{"compound": "hcp hafnium", "system": "Ti in dilute solid solution", "method": "r²SCAN", "remark": "it replaces Hf", "impurity solution energy relative to its pure element [eV]": 0.17, "solution energy at the solubility limit [eV]": 0.19, "volume change [Å³ per solute atom]": -4.8}
{"compound": "WC-type tungsten mononitride", "system": "Ni in dilute solid solution", "method": "r²SCAN", "remark": "it replaces W; with a chemical potential of 0.0 eV for the replaced atom", "impurity solution energy relative to its pure element [eV]": -1.15}
{"compound": "BaNb₇O₉", "space_group": "P4/mmm", "system": "Ge in dilute solid solution", "method": "r²SCAN", "remark": "it replaces Nb; with a chemical potential of -0.13 eV for the replaced atom", "impurity solution energy relative to its pure element [eV]": 2.90}
{"compound": "Ti₈CN₇", "space_group": "Fm3̄m", "system": "Si in dilute solid solution", "method": "r²SCAN", "remark": "it replaces Ti; with a chemical potential of -2.24 eV for the replaced atom", "impurity solution energy relative to its pure element [eV]": 1.73}
{"compound": "3R-NbSe2", "space_group": "R3m", "system": "dilute W solute", "method": "r2SCAN+rVV10", "remark": "it replaces Nb; with a chemical potential of -2.66 eV for the replaced atom", "impurity solution energy relative to its pure element [eV]": -1.33}
{"compound": "HfCrP", "space_group": "Pnma", "system": "Si in dilute solid solution", "method": "r²SCAN", "remark": "it replaces P; with a chemical potential of -2.32 eV for the replaced atom", "impurity solution energy relative to its pure element [eV]": -1.46}
{"compound": "molybdenum (Mo)", "space_group": "Im3̄m", "system": "Zn in dilute solid solution", "method": "r²SCAN", "remark": "it replaces Mo", "impurity solution energy relative to its pure element [eV]": 0.48, "solution energy at the solubility limit [eV]": 0.59, "volume change [Å³ per solute atom]": -1.8, "maximum binding energy between the solute and a neighbouring vacancy [eV]": 0.16}
{"compound": "SrNi4Sn2", "space_group": "I4/mcm", "system": "dilute Mn solute", "method": "r²SCAN", "remark": "it replaces Ni; with a chemical potential of 0.0 eV for the replaced atom", "impurity solution energy relative to its pure element [eV]": 0.01}